First-principles data

Te3SeO8 [P-1, #2] / r²SCAN+D4 / formation energy: -1.02 eV/atom
Ge3Sb2As2Te3 [P1, #1] / vdW-DF3-opt2 / formation energy: -0.03 eV/atom
CoFeF6 [P21/c, #14] / r2SCAN meta-GGA / volume: 12.4 Å³/atom
ScNi2Ge [R-3m, #166] / r2SCAN meta-GGA / volume: 13.6 Å³/atom